Simulation summary

compound & space group & system & theory & remark & result \\
\hline
the reaction IrCp(CO)2* → Ir(cyclo[CCHCHCHCH])(CO)2* + H* on Ir(111) precovered with 5.0 O per nm² & - & 1.61 nm² cell & harmonic transition-state theory on rev-vdW-DF2 & this method missed its lab check on clean surfaces' barriers; an adsorbate's ring lies on the surface, and has nearly left its metal; may be too fast, as any rise to the separated fragments isn't counted & log10(k1/s⁻¹), forward step, T = 200 °C 8.3; log10(k1/s⁻¹), forward step, T = 300 °C 9.2; log10(k1/s⁻¹), forward step, T = 400 °C 9.8 \\
N(CH3)2 loss from AlH(N(CH3)2)* to give AlH* + N(CH3)2* on Ni2Al3(10-11) (Al-terminated) & - & - & RPBE//rev-vdW-DF2 & this method puts whole depositions too far uphill & energy change of the surface reaction, each species adsorbed on its own -0.34 eV \\
amorphous GaZnO_x (Ga/Zn = 1/1) & - & O atom (bonded to 1 Ga and 3 Zn; to 1 Ga and 2 Zn without the defect; 3.79 Å from the defect) at an O vacancy (charge 0; the missing O was bonded to 2 Ga and 1 Zn; nearest metals Ga at 1.7 Å, Zn at 1.9 Å, Ga at 2.9 Å, Ga at 3.0 Å and Ga at 3.6 Å) & DFT (r2SCAN) & such values missed their lab check; a learned potential made the glass; includes a lasting rearrangement of the glass & ¹⁷O NMR quadrupolar coupling parameter C_Q 2.64 MHz; EFG asymmetry parameter η 0.59 \\
an O vacancy with added S near the interface of amorphous HfO2 on amorphous In3GaZn2O8 & - & 0.1 Å into the amorphous HfO2 from interface 1 & HISS & one site in one model; the defect moves or rebonds away from this site; includes a wider rearrangement of the stack; its depth differs with its charge; the same calculation in HSE06 missed its lab check & (+6/+4) charge transition level above the VBM of amorphous In3GaZn2O8 1.68 eV; (+4/0) charge transition level above the VBM of amorphous In3GaZn2O8 2.17 eV \\
protolytic elimination of C2H6 from Al(C2H5)3 + HBr to form Al(C2H5)2Br in the gas phase & - & - & transition-state theory with Eckart tunneling on ωB97M-V//ωB97X-D3(BJ) & this method missed its lab check on rates; overstated, as the saddle lies below the reactants & base-10 logarithm of the high-pressure-limit probability of reaction per collision at 100 °C -3.3; base-10 logarithm of the high-pressure-limit probability of reaction per collision at 200 °C -3.4; base-10 logarithm of the high-pressure-limit probability of reaction per collision at 300 °C -3.5; base-10 logarithm of the high-pressure-limit probability of reaction per collision at 400 °C -3.6 \\
gaseous Mo(EtCp)H2 & - & name: (ethylcyclopentadienyl)dihydridomolybdenum & CCSD(T)//ωB97X-D3(BJ) & not checked against measurements; a ground state's spin is unsure & adiabatic electron affinity (EA_a) 1.11 eV; anion vertical detachment energy 1.26 eV \\
HfO2 & Pca21 & C on O's site next to Mg on Hf's site, charge +4, at a 4-fold site of O, C1 symmetry, local vibrational mode: the 2nd highest of 4 & DFT (r2SCAN) & its lab check passed, but had no case like this & harmonic vibrational wavenumber 1378 cm-1; vibrational frequency in the harmonic approximation with the defect's C labelled as ¹³C rather than ¹²C 1339 cm-1 \\
zinc-blende GaP & F-43m & interstitial Ag & DFT (r2SCAN) & - & Bader charge of the Ag atom in charge state +1 0.18 e; Bader charge of the Ag atom in charge state -1 0.06 e \\
HF-induced splitting of GaF2(H2O)-NHGa(OH)2(H2O) (GaN model cluster) at its Ga–N bond with H3O⁺ as co-reactant under aqueous conditions & - & 3 additional explicit water molecules, 1 M preassociated etchant, incoming ligand binds to the metal first & LC-ωPBE-D3(BJ)/SMD//B3LYP-D4 & this method missed its lab check; includes the metal's uptake of water; the metal may hold too few waters; forms with a further bridge, which can be much lower, were left out & ΔG of the reactant complex vs. separated reactants (25 °C) -32.2 kJ mol⁻¹; free energy of TS1 (Ga–F formation with H transfer) relative to the isolated reactants at 25 °C -24.5 kJ mol⁻¹; relative free energy of the pre-cleavage intermediate carrying a new non-aqua ligand on the metal (25 °C, sum of isolated reactants set to zero) -40.1 kJ mol⁻¹; free energy of the second transition state (Ga–N bond breaking and hydrogen transfer) with respect to the isolated reactants at 25 °C 26.2 kJ mol⁻¹; relative free energy of the product complex (PC) at 25 °C, with the sum of the isolated reactants set to zero -72.4 kJ mol⁻¹ \\
hexagonal La2O3 & P-3m1, trigonal & N_O, total magnetic moment 0 μB for q = +1 and 1 μB for q = 0, metastable configuration at q = 0 & DFT (r2SCAN) & one charge is never the lowest (negative U); the host also self-traps holes; such barriers missed their lab check, and real ones can be far lower & ΔEb for hole capture, q = 0 (classical, from potential energy curves along the configuration coordinate) 2.22 eV \\
gas-phase protonolysis TS for SiHCl3 + CH3CH2OH → SiCl3OCH2CH3 + H2 & - & on the S = 0 spin surface & ωB97X-D3(BJ) & - & absolute value of the imaginary frequency 1363 cm-1; additional inter-reactant Si–H bond distance 1.87 angstrom; Si–H Mayer BO (additional inter-reactant bond) 0.19; net Hirshfeld charge on the first reactant moiety -0.18 e \\
reaction SiCl2CH3* → CH3* + SiCl2* on Si/Ti-terminated C54-TiSi2(131) (axes a < b < c) & - & - & r2SCAN+rVV10//rev-vdW-DF2 & not checked against measurements & energy change of the surface reaction, each species adsorbed on its own -0.21 eV \\
amorphous In-Ga-Zn oxide (In:Ga:Zn = 4:1:1) & - & Zn atom (neighbours O at 1.95, 1.96, 1.97 and 2.00 Å; nearest metal In at 3.02 Å; 2.5 Å from the defect) at interstitial H (charge +1; as a hydroxyl; nearest metals Zn at 2.5 Å, In at 2.6 Å, In at 2.6 Å, In at 3.3 Å and Zn at 3.4 Å) & LAK ΔSCF on r2SCAN geometries & not checked against measurements; a learned potential made the glass; without the cell's charged background, about 0.2 eV higher per unit of positive charge & ΔEB(Zn 2p) with respect to the pristine-film Zn average -0.28 eV \\
NH2NH adsorbed on Rh(111) precovered with 1.9 (MeCp) per nm² & - & 1.57 nm² cell & rev-vdW-DF2 & this method missed its lab check on clean surfaces & formation energy ΔEf with respect to gaseous NH3 and H2 0.83 eV \\
substitutional H impurity at a lattice site 4.2 Å beneath the (0001) surface of Ru & - & H at the vacancy edge, cost of creating the vacancy included & r2SCAN+rVV10 on rescaled rev-vdW-DF2 geometries & the same calculation in rev-vdW-DF2 missed its lab check on pure metals & substitution energy of H for Ru, H from gaseous ½ H2, Ru returned to solid Ru 2.59 eV \\
gas-phase ligand exchange between ReF6 and Zn(C2H5)2 to form Re(C2H5)F5 and Zn(C2H5)F & - & - & ωB97X-D3(BJ) & - & ΔS of reaction at 1 bar and 298 K 3.8 J/(mol K); change in zero-point energy on reaction 5.2 kJ mol⁻¹ \\
reaction AlH3(N(CH3)3)* → AlH2(N(CH3)3)* + H* on Al/Ni-terminated NiAl(110) precovered with 3.0 Me-amd per nm² & - & 1.64 nm² cell, Me-amd: N,N'-dimethylacetamidinate & harmonic transition-state theory on RPBE//rev-vdW-DF2 & getting through the layer probably has a higher barrier; may be too fast, as any rise to the separated fragments isn't counted & log10(sr) at 300 °C, with sr the reactive sticking coefficient without blocking by the layer -28.1 \\
cubic CuI & F-43m, cubic & under (111)[-1-12] shear, all other stress components relaxed & DFT (r2SCAN) & - & stiffness of the softest long-wavelength acoustic mode at a shear strain of 28% 0.6 GPa \\
Al(CH3CH(CH2)CH3)Cl2 adsorbed on Al/Cu-terminated η2-CuAl(001) (axes b < c < a) & - & - & RPBE//rev-vdW-DF2 & the same calculation in rev-vdW-DF2 missed its lab check on binding energies & harmonic free energy of adsorption at 10 Pa and 200 °C 0.28 eV; harmonic free energy of adsorption at 10 Pa and 300 °C 0.56 eV; harmonic free energy of adsorption at 10 Pa and 400 °C 0.84 eV \\
AlN(0001) with OH (θ = 3/4) and H2O (θ = 1/4) coadsorbed on separate top-layer Al atoms & - & Cl atom (bonded to Al; accepting an H bond from O; one of 3 alike) of intact adsorbed AlCl3, adsorbate coverage of 1.00 per nm² & PBEsol ΔSCF on r2SCAN+rVV10 geometries & its lab check passed, but had no case like this; the slab has an unscreened polarization field; the surface is metastable, as it has a lower form; the slab's own field lowers the top's lines by roughly 0.55 eV against the substrate's; a bond of the surface opens & Cl 2p3/2 BE (vs. E_vac of the adsorbate-free surface, one-point calibration to experiment) 202.70 eV \\
wurtzite GaN & P63mc & Cd on Ga's site next to S on N's site, charge +1, spin 1/2, about C1 symmetry, nucleus: N with 3 Ga at 1.94 to 1.95 Å and 1 Cd at 2.21 Å, with the most spin & hybrid DFT (HSE06) & - & spin-up minus spin-down p occupation in the atom's PAW sphere 0.338 electrons \\
CaF2 & Fm-3m & La on Ca's site next to O on F's site, in its lowest form at each charge & DD-r2SCAN & not checked against measurements & relaxation volume (charge state +1, electron reservoir at the VBM) 12.7 Å3; relaxation volume at charge +1, Fermi level at the bottom of the conduction band 24.1 Å3 \\
wurtzite Al0.67Sc0.33N(0001) capacitor with short-circuited Mo(110) electrodes & - & 8 cation planes thick, ordered alloy with zigzag chains of the rarer cation, bcc Mo strained to fit the film, single domain, with In in place of all the outermost cations at its top interface, polarized away from the top interface & r2SCAN+rVV10 & not checked against measurements & average out-of-plane polar cation–anion displacement in the bulk 0.50 angstrom \\
reaction MoO2(acac)2* → MoO2(CH3C(O)CC(CH3)O)(acac)* + H* on Mo(110) precovered with 14.3 Zn per nm² & - & 1.75 nm² cell, acac: acetylacetonate & harmonic transition-state theory on r2SCAN+rVV10//rev-vdW-DF2 & the same calculation in rev-vdW-DF2 missed its lab check on clean surfaces' barriers; may be too fast, as any rise to the separated fragments isn't counted & log10(k1/s⁻¹), forward step, T = 200 °C -8.3; log10(k1/s⁻¹), forward step, T = 300 °C -4.7; log10(k1/s⁻¹), forward step, T = 400 °C -2.1; common logarithm of the reaction probability per molecule striking the surface from the gas at 300 °C -3.2 \\
additional germanium atom in the amorphous Zr2Al2O7 matrix & - & charge q = +2, average of all cells & r2SCAN+rVV10 on r2SCAN geometries & not checked against measurements; a learned potential made the glass; a lower path may be missing & Em for migration 10 Å away from the lowest-energy site 3.08 eV \\
hydrogen interstitial (H_i) in amorphous In-Ge oxide with In:Ge = 5:1 & - & mean over 3 sites with 2 In around the hydroxyl's O, Fermi level at the conduction band minimum, against ½H2 & hybrid DFT (HSE06) & a learned potential made the glass; not checked against measurements & defect formation energy E^f[X^q] for q = +1 -1.03 eV \\
decomposition of COH* into CO* and H* over the Mo/Si-terminated (110) facet of MoSi2 in its tetragonal phase & - & - & rev-vdW-DF2 & this method missed its lab check & transition-state energy relative to the adsorbed reactant 0.91 eV \\
reaction Ti(N(CH3)2)3Cp(g) + 6 H2(g) → Ti(s) + 3 HCN(g) + 8 CH4(g) & - & - & ωB97M-V with measured sublimation enthalpies & this method missed its lab check & reaction enthalpy at 298 K -1.16 eV \\
rock salt Zn0.67Mg0.33O with Se on 2.08% of the anion sites & - & σ = 0, single SQS configuration, Zn32Mg16O47Se & r2SCAN+rVV10 & - & Zn effective coordination number 5.8; mean bond length around Zn 2.134 angstrom; Mg effective coordination number 6.0; mean bond length around Mg 2.109 angstrom; O effective coordination number 5.9; mean bond length around O 2.122 angstrom \\
aqueous cleavage of the B-O bond of BF2-OSi(OH)3 (a cluster model of borosilicate glass) by HO2⁻ (keeping its O-O bond) & - & associative attack at 1 molar etchant, with 3 more water molecules included explicitly & ωB97M-V/C-PCM//B3LYP-D4 & this method missed its lab check; rough, as its top isn't a saddle & Δ‡G at 25 °C (greatest increase from the reactants or any preceding local minimum) 113.4 kJ mol⁻¹; base-10 logarithm of the per-bond Eyring rate in s⁻¹ at 25 °C and an etchant concentration of 1 mol L⁻¹ -7.1 \\
4H-CSi & - & (Cl_C + V_Si) complex, hk configuration, C(h) and Si(k) sites, total magnetic moment 2 μ_B for q = +1 and 1 μ_B for q = 0 & HISS & the spin is unsure; such values missed their lab check & energy released on relaxing charge state +1 from the equilibrium geometry of charge state 0 to its own 0.42 eV; Huang–Rhys factor in charge state +1, starting from the geometry of charge state 0 6.0; effective phonon energy ħΩ in charge state +1, along the +1/0 configuration coordinate 63 meV; energy released on relaxing charge state 0 from the equilibrium geometry of charge state +1 to its own 0.44 eV; Huang–Rhys factor in charge state 0, starting from the geometry of charge state +1 6.1; effective phonon energy ħΩ in charge state 0, along the +1/0 configuration coordinate 66 meV \\
hydroxylated In2O3(111) surface of the bixbyite phase, with 3.4 bridging OH per nm² & - & reaction O-H* + ZrCl4 → O-ZrCl3* + HCl (first ligand exchange), 1.78 nm² supercell & r2SCAN+rVV10 & - & final length of the Zr-O bond formed in the reaction 1.84 angstrom \\